Task: estimate the r²SCAN with a full core hole result for an O atom (of a hydroxyl; neighbours Ga at 1.89 Å (which has 4 O), Ga at 1.94 Å (4 O); H at 0.968 Å; 0.97 Å from the defect) at interstitial H (charge +1; as a hydroxyl; nearest metals Ga at 2.5 Å, Ga at 2.6 Å, Ga at 3.1 Å, Ga at 3.4 Å and Ga at 3.5 Å) in non-crystalline Ga-Zn oxide of metal composition Ga:Zn = 5:1 (1 eV smearing, energy calibration from the experimental ZnO peak position) (remark: not checked against measurements; a learned potential made the glass).
Answer: absolute height of the 1st of 4 peaks in the oxygen K-edge absorption spectrum 2.07 Mb, X-ray absorption cross-section σ at the 2nd of 4 O K-edge peaks 0.66 Mb, maximum cross-section of the 3rd of 4 peaks in the O K-edge absorption spectrum 0.54 Mb and peak absorption cross section σ_peak at the oxygen K edge (4th peak out of 4) 0.43 Mb

Task: estimate the HSE06 result for interstitial N in HfZrO4 (space group Pc) (net spin 0 μB at charge -1 and 1 μB at charge -2) (remark: one charge is never the lowest (negative U); the carrier changes its orbital on the way; the host also self-traps holes; from an extrapolated curve; such barriers missed their lab check, and real ones can be far lower).
Answer: Marcus barrier for hole capture in charge state -2 0.11 eV

Q: What does r²SCAN with HSE06 band edges give for a boron atom occupying an oxygen lattice site (BO) in zircon (ZrSiO4) (remark: the carriers may be the host's own; a charge may not be stable; the host's gap may be too narrow)?
A: The (2-/3-) level relative to the valence band maximum is 5.81 eV and the (2-/3-) level's depth below the conduction band minimum is 0.64 eV.

Task: estimate the HSE06//r²SCAN+rVV10 result for the removal of one surface atom as H2O(g) on rearranged form of fluorinated α-Al2O3(1-102), with terminal F and bridging F, after adsorbing 1.6 HF per nm² (1.22 nm^2 surface supercell) (remark: not checked against measurements; a rebuilt layer, which a real surface needn't reach; an upper bound).
Answer: ΔE_rem (minimum over sites found, any ligands supplied by the surface) 3.15 eV

Q: What does r²SCAN ΔSCF on r²SCAN+rVV10 geometries give for an O atom (bonded to 3 Mo of the surface; one of 2 alike) of reacted SO2 (split into 2 × O (on Mo) and S (on Mo)) on bare Mo(110) (coverage 0.89 per nm²) (remark: other products may be lower)?
A: The binding energy of the O 1s photoemission line (zero at the Fermi level, calibrated using one measured line) is 530.18 eV.

Task: estimate the TASK result for O_N near the Al2SiO5/GaN(0001) interface (4.1 Å from the Al2SiO5/Ga-face GaN(0001) interface (interface 1), on the GaN side) (remark: one site in one model; shallow levels aren't counted).
Answer: stable charge state q for E_F anywhere in the GaN band gap 1 e

Task: estimate the HSE06 ΔSCF on r²SCAN+rVV10 geometries result for a Br atom (no bond to the surface; accepting 3 H bonds from O) of reacted HBr (split into Br (with no bond to the surface) and H (on O)) on hydroxylated MgO(111) (13.1 bridging OH/nm²) (adsorbed at an areal density of 1.09/nm²) (remark: not checked against measurements; other products may be lower).
Answer: Br 3d5/2 binding energy shift relative to Br bonded to H in gas-phase HBr -6.67 eV

Task: estimate the r²SCAN + T-matrix result for Ga on Be's site in wurtzite BeO (space group P63mc) (charge +1) (remark: not checked against measurements; the defect's scattering is probably a little low; a charged defect's resonance can depend on the cell's size).
Answer: lowest resonant phonon-scattering frequency, sharp or broad, from the scattering phase shifts 5.2 THz

Q: What does RPBE//rev-vdW-DF2 give for the reaction Cu(P(CH3)3)Cp(g) + 23/2 O3(g) → Cu(s) + P(CH3)3(g) + 4 CO2(g) + CO(g) + 23/2 O2(g) + 5/2 H2O(g) (remark: this method missed its lab check, putting depositions too far uphill)?
A: The ΔE_elec of reaction is -40.25 eV, the Gibbs reaction energy at 200 °C, all gases at 1 bar each is -45.24 eV, the Gibbs reaction energy at 300 °C, all gases at 1 bar each is -46.31 eV and the Gibbs reaction energy at 400 °C, all gases at 1 bar each is -47.36 eV.

Task: estimate the r²SCAN+rVV10 result for ZrO2 in space group Pca2₁ (No. 29) ((101)-oriented layer strained biaxially by +1%, whole-crystal polarization flip where former spacer layers turn polar and former polar layers turn into spacers).
Answer: mean distance moved by the anions relative to the cations 0.556 Å and effective charge per anion over the polarisation reversal path -1.96 e

Q: What does r²SCAN give for Pca2₁ Hf0.5Zr0.5O2 with 3.12% Zn on cation sites, compensated by vacancies on 1.56% of O sites (film orientation (111), +2% biaxial strain, Zr16Hf15ZnO63 simulation cell, one quasi-random structure) (remark: not checked against measurements)?
A: The a is 5.317 Å, the unit-cell dimension along the b axis is 5.093 Å and the unit-cell dimension along the c axis is 5.118 Å.

Task: estimate the PBEsol ΔSCF on r²SCAN+rVV10 geometries result for a Si atom (in Cl3Si; bonded to 3 Cl, and to Ru of the surface) of the adsorbed product of the step SiCl4 → SiCl3* + Cl* on uncovered (0001) face of ruthenium (adsorbed at an areal density of 0.99/nm²) (remark: its lab check passed, but had no case like this; the product may have lower forms).
Answer: binding energy of the Si 2p3/2 photoemission line (zero at the Fermi level, calibrated using one measured line) 101.33 eV